DFT results

Task: estimate the LAK on r2SCAN geometries result for an In atom (neighbours O at 2.13, 2.14, 2.15, 2.16 and 2.25 Å; nearest metal In at 3.18 Å; 4.89 Å from the defect) at an O vacancy with one H 2.7 Å away (charge 0; as H on metal; the missing O was bonded to 1 In, 1 Ga and 1 Zn; the metals nearest to the vacant site are In at 2.0 Å, Zn at 2.1 Å, Zn at 2.3 Å, Zn at 3.1 Å and In at 3.2 Å) in InGaZnO₄ in the amorphous phase (remark: not checked against measurements; a learned potential made the glass; the structure isn't a minimum in HSE06; it may ionize in a larger cell; the isotropic part lacks core polarization; this form is never the stable one in HSE06).
Answer: isotropic ¹¹⁵In hyperfine coupling 246 MHz, principal ¹¹⁵In hyperfine value (smallest in size) 242 MHz, principal ¹¹⁵In hyperfine value (middle in size) 242 MHz and principal ¹¹⁵In hyperfine value (largest in size) 253 MHz